formula, space group, case, functional, remark, electron affinity [eV]
monoclinic Ge4NF4Cl, "Cm, No. 8", "two-dimensional crystal, layer count 2", HSE06@PBE, doubtful, 2.04
HfZrSe4, P21/m, "(010) surface, 4.0 Å film", DFT-PBEsol, -, 4.37
rhombohedral HgCdSeTe (11-20), "R3m, No. 160", 6.7 Å thick film, rev-vdW-DF2, -, 4.42
rock-salt YN (001), -, 9.8 Å thick film, HSE06@PBE, -, 2.51